Simulation summary

| compound | space group | functional | result |
|---|---|---|---|
| Ag2PdCl2F2 | Cmce | r²SCAN | energy above the hull (EAH) 7 meV/atom; atomisation energy per atom 2.99 eV/atom; volumetric mass density 5.32 g cm⁻³ |
| monoclinic barium plutonium tantalum oxide (Ba2PuTaO6) | C2/m | r2SCAN+U | Ba 5p electron count per atom (filled states) 5.9; occupied Ba 5p band center relative to the valence band maximum -13.14 eV; Pu 6d electron count per atom (filled states) 1.2; occupied Pu 6d band center relative to the valence band maximum -4.61 eV; Pu 5f electron count per atom (filled states) 5.3; occupied Pu 5f band center relative to the valence band maximum -0.50 eV |